crystal & system & method & remark & result \\
\hline
gas-phase reaction MnI(CO)5 → MnI(CO)4 + CO & - & ωB97M(2)//PBE0-D3(BJ) & this method missed its lab check & BDE_298 148.8 kJ mol⁻¹ \\
gas-phase reaction MnCl(CO)5 → Mn(CO)5 + Cl & - & r²SCAN-D4//PBE0-D3(BJ) & - & BDE_298 298.0 kJ mol⁻¹ \\
the gas-phase reaction Pt(nacnac)2 → Pt(nacnac) + nacnac & nacnac: N,N'-dimethyl-2,4-pentanediiminato & PBE0-D3(BJ) & not checked against measurements & BDE_298 400.5 kJ mol⁻¹; molar reaction entropy Δ_rS_m at 298 K and 1 bar 279 J/(mol K) \\
gas-phase reaction Rh(allyl)(cod) → Rh(cod) + allyl & cod: 1,5-cyclooctadiene & CCSD(T)//PBE0-D3(BJ) & not checked against measurements; the program warned about an electronic state & BDE_298 329.4 kJ mol⁻¹ \\